Formula; Symmetry; System; Theory; Remark; Result
BiRuSb; P21/c; (010) facet, 6.8 Å thin film; HSE; -; calculated energy band gap 0.29 eV
Co6Fe5Si; Immm; (001) facet, 5.9 Å thin film; GGA-PBEsol; -; total magnetic moment per atom 1.81 μB per atom
Ca4AsS2Cl; I4/mmm; silicon atom occupying an arsenic lattice site, 1 out of 4; B3PW91; doubtful: the run may have ended in a false, metastable or unconverged electronic or spin state; "calculated largest gap near EF 1.212 eV; calculated energy separation between the highest filled and lowest empty states 0.000 eV; maximum atom-resolved spin moment 0.224 μ_B"
ordered Sn0.75Si0.25O2; P-4m2; -; PBEsol+D3(BJ); doubtful; directionally averaged hole effective mass (harmonic mean) 2.910 m0
stishovite (SiO2); P42/mnm; Se substituting for Si, 1 in 8; r²SCAN; doubtful; substitution energy E_sub 9.68 eV
BaSiF6; Fm-3m; (001) facet, 12.8 Å thin film; r²SCAN; -; conduction band minimum below the vacuum level 1.37 eV
GaBa5; P4/mmm; -; PET-MAD-S 1.6 (machine-learned potential); -; mean atomic volume 52.2 Å3/atom
BiAgSr; P4/nmm; (001) facet, 15.0 Å thin film; r2SCAN+D3(BJ); doubtful: it includes the strain energy of another functional's geometry; specific surface energy 0.49 J/m2
PtPS; P213; -; GGA-PBEsol; -; "DOS within ~0.4 eV of EF 0.492 states/eV per atom; G_VRH 45.60 GPa; Hill-averaged Young's modulus 124.3 GPa; c11 210.0 GPa; c12 122.4 GPa; c44 46.87 GPa"
LaRhIn2; Cmcm; (001) surface, 15.8 Å film; optB88-vdW; -; calculated energy band gap 0.00 eV
AgAuCuSn; P21/m; (001) surface, 10.4 Å film; r2SCAN+SOC; -; DOS within ~0.2 eV of EF 0.303 states/eV per atom
KBrF4; I4/mcm; Cs substituting for K, 1 in 4; WC; doubtful: it includes the strain energy of another functional's geometry; substitution energy E_sub 0.02 eV
Pd7Cu4Ga; P-3m1; (10-10) surface, 3.7 Å film; GGA-PBEsol; -; DOS within ~0.2 eV of EF 0.717 states/eV per atom
Al4RhIr2Ca; R-3m; -; DFT-LDA; -; calculated energy band gap 0.00 eV
Rh2S3; Pbcn; phosphorus atom occupying a sulfur lattice site (site 1 of 2), 1 out of 24; GGA-PBEsol; -; substitution energy E_sub 0.43 eV
AgLiK2Se2; P-4m2; -; vdW-DF2; -; Debye temperature ΘD from the average sound velocity 208.3 K